Simulation summary

BaSrZrRuO6 in #47 by GGA-PBEsol => average nearest-neighbor distance around Ba (CN = 12) 2.877 Å
RbKBa3Sr3 in Pm by r²SCAN => average nearest-neighbor distance around Ba (CN = 12) 4.539 Å, average nearest-neighbor distance around Sr (CN = 12) 4.532 Å